Computed values

Fr3LuF6 (space group I4/m, No. 87) by r2SCAN shifted to the HSE06 gap with spin–orbit coupling => onset of direct absorption at 1 per μm 7.95 eV, calculated onset above band gap 1.35 eV, onset of direct absorption at 10 per μm 9.34 eV, direct absorption at 589 nm 0.00 per μm, efficiency of an ideal solar cell 0.5 μm thick by direct absorption 0.0 %
LaNb2Fe9 (space group R-3m, No. 166) by DFT (r2SCAN) => mean Bader charge (La) 1.26 e, mean Bader charge (Nb) 0.88 e, mean Bader charge (Fe) -0.34 e
LiV3I8 (space group R-3m, No. 166) by r2SCAN+U+rVV10 => field gradient Vzz (Li) -0.01 ×10²¹ V/m², field gradient Vzz (V) -1.59 ×10²¹ V/m², field gradient's asymmetry (V) 0.22, quadrupole coupling size (V) 2.00 MHz, highest NQR line (V) 0.426 MHz
demicheleite-(I) (bismuth sulfoiodide) (space group Pnma, No. 62) by r2SCAN+rVV10 => mean electron effective mass 0.41 electron masses
RbLuFeS3 (space group P21/m, No. 11) by r2SCAN+rVV10 => band centre from the valence band top (filled shells, Fe 3d) -3.60 eV, electrons per atom (filled shells, S 3p) 4.9, band centre from the valence band top (filled shells, S 3p) -3.37 eV
Ni6GaSb (space group P4/mmm, No. 123) by DFT (r2SCAN) => log moment slope with log volume 4.72, hydrostatic bulk modulus 196 GPa
TaFe4Al3 (space group P4/mmm, No. 123) by DFT (r2SCAN) => resistivity times mean free path along worst axis 40.8 ×10⁻¹⁶ Ω m²
LaIr2P (space group Cmcm, No. 63) by DFT (r2SCAN) => states at Fermi level with spin-orbit coupling 0.34 per eV per atom, cohesive energy with spin-orbit coupling 6.05 eV/atom